Calculated properties

Task: estimate the DFT (r2SCAN) result for monoclinic cadmium vanadium oxide Cd₂VO₄ in C2/m (remark: doubtful).
Answer: electron effective mass 0.36 electron masses

Q: What does mBEEF give for rhombohedral Ir₄P₄TeSe₃ in R3?
A: The electron effective mass is 0.68 electron masses.

Task: estimate the DFT (r2SCAN) result for orthorhombic calcium gallium aluminum selenide CaGaAlSe₄ in Cmcm.
Answer: electron effective mass 0.46 electron masses

Q: What does DFT-PBEsol give for ScZn2SbS5O in P1?
A: The electron effective mass is 0.90 electron masses.